HSEsol gives a Co-for-Cr substitution (CoCr) in CrScNa₂Se₄ in P2/m (1 in 4) a total spin magnetic moment of the cell of 9 μB and a highest spin magnetic moment among all atomic sites of 3.190 μB.
mBEEF predicts that an As-for-Ge substitution (AsGe) (site 3 of 3) in triclinic CaGe₂O₅ (1 in 8) has a total spin magnetic moment of the cell of 1 μB and a highest spin magnetic moment among all atomic sites of 0.253 μB.
BEEF-vdW gives a Co-for-Al substitution (CoAl) in cubic AlN in F4̄3m (6.25% Co) a total spin magnetic moment of the cell of 4 μB and a highest spin magnetic moment among all atomic sites of 2.642 μB.
rVV10 predicts that a Pt-for-Sb substitution (PtSb) (site 1 of 2) in hexagonal GeSb₄Te₇ (1 in 16) (remark: doubtful) has a total spin magnetic moment of the cell of 0.487 μB and a highest spin magnetic moment among all atomic sites of 0.099 μB.
r2SCAN+D3(BJ) gives Ag substituting for Se in beta-GaSe in P63/mmc (1 in 16) (remark: doubtful: the moment doesn't fit the electron count, so bands are partly filled on this k-mesh) a total spin magnetic moment of the cell of 0.778 μB and a highest spin magnetic moment among all atomic sites of 0.079 μB.
r2SCAN meta-GGA gives a neutral P vacancy in PBr5 in Pbcm (48-atom cell) a total spin magnetic moment of the cell of 1.001 μB and a highest spin magnetic moment among all atomic sites of 0.236 μB.
HSE06 hybrid DFT predicts that a Cr-for-vanadium substitution (Cr_V) (site 3 of 3) in V₅S₈ in C2/m (1 in 10) (remark: doubtful) has a total spin magnetic moment of the cell of 6.33 μB and a highest spin magnetic moment among all atomic sites of 2.767 μB.
DFT (PBEsol) predicts that a Re-for-Al substitution (ReAl) (4-fold site) in θ-Al₂O₃ (12.5% Re) has a total spin magnetic moment of the cell of 2 μB.
r2SCAN meta-GGA gives a neutral Sb vacancy (6-fold site) in MnSb4Se7 in C2/m (36-atom cell) (remark: not the ground state; doubtful: the moment doesn't fit the electron count, so bands are partly filled on this k-mesh) a total spin magnetic moment of the cell of 12.5 μB and a highest spin magnetic moment among all atomic sites of 4.206 μB.
vdW-DF-cx predicts that Ta substituting for Pb in rock-salt PbSe in Fm-3m (1 in 16) (remark: doubtful: the moment doesn't fit the electron count, so bands are partly filled on this k-mesh) has a total spin magnetic moment of the cell of 1.279 μB and a highest spin magnetic moment among all atomic sites of 0.859 μB.
vdW-DF2 gives Cl substituting for F (site 1 of 3) in CuZnF5 in C2/c (1 in 20) (remark: not the ground state; doubtful: the moment doesn't fit the electron count, so bands are partly filled on this k-mesh) a total spin magnetic moment of the cell of 5.575 μB and a highest spin magnetic moment among all atomic sites of 0.977 μB.
r2SCAN meta-GGA predicts that Sr substituting for Bi (6-fold site) in BiNbO4 in P-1 (25% Sr) has a total spin magnetic moment of the cell of 1 μB and a highest spin magnetic moment among all atomic sites of 0.179 μB.